## monoclinic ZrO₂, Sc–vacancy defect pair (ScZr–VO), charge +1, on the O site with 3 Zr at 2.05 to 2.16 Å, atom: Zr with 6 O at 2.03 to 2.16 Å, 2.3 Å from the defect
DFT (r2SCAN) results
ground-state Bader charge of Zr: 2.62 e
defect-induced change in the Bader charge on zirconium: -0.04 e

## ordered Hf₀.₅Zr₀.₅O₂ in Pc, W–vacancy defect pair (WHf–VZr), polar orthorhombic phase, Hf and Zr in alternate (001) planes, charge 0, atom: Zr with 6 O at 1.98 to 2.30 Å, 3.4 Å from the defect
DFT (r2SCAN) results
ground-state Bader charge of Zr: 2.63 e
defect-induced change in the Bader charge on zirconium: -0.04 e

## amorphous Ti₄₇N₃₃O₂₀ with one added Zr atom, relaxation started from the biggest holes in the network, averaged over sites
DFT (r2SCAN) results
remark: a learned potential made the glass
QB(Zr), relaxed site: 2.08 e
Bader volume of Zr at its equilibrium site: 12.1 Å³
magnetic moment of Zr at its equilibrium site: 0 μB
shortest interatomic distance from Zr after relaxation: 2.10 Å

## pristine GaAs (110) facet, Zr atom (bonded to 4 Cl, and to 2 As and Ga of the surface) of intact adsorbed ZrCl4, areal coverage of 0.74 per square nanometer
r2SCAN on r2SCAN+rVV10 geometries results
remark: less sure, as electrons probably drifted into a level that the hole pulls down
QTAIM charge of Zr in the presence of the core hole, including the hole's charge: 2.09 e
Bader electron gain ΔN of the adsorbate in response to core ionization (overestimates the transferred charge): 0.62

## clean a-Al₂O₃ slab, Zr atom (in Cl3Zr; bonded to 3 Cl, and to 2 O of the surface) of reacted ZrCl4 (split into Cl3Zr (on Al and O) and Cl (on Al)), areal coverage of 0.90 per square nanometer
r2SCAN on r2SCAN+rVV10 geometries results
remark: one small patch, and a learned potential made the glass; other products may be lower
ground-state Bader charge of Zr: 2.45 e
QTAIM charge of Zr in the presence of the core hole, including the hole's charge: 2.41 e
Bader electron gain ΔN of the adsorbate in response to core ionization (overestimates the transferred charge): 0.40